Sm3NiGaS7 (P63) / r²SCAN / electron density of states mass 5.8 m_e / effective density of conduction states at 300 K 3.5e+20 per cm³ / distance to the next conduction band of its spin 0.00 eV / hole mass 2.4 m_e / hole density of states mass 6.4 m_e / effective density of valence states at 300 K 4.1e+20 per cm³
NdO6PuRb2 (Fm-3m) / r²SCAN / electron density of states mass 18 m_e / effective density of conduction states at 300 K 1.9e+21 per cm³ / distance to the next conduction band of its spin 0.00 eV / hole mass 4.4 m_e / hole density of states mass 26 m_e / effective density of valence states at 300 K 3.4e+21 per cm³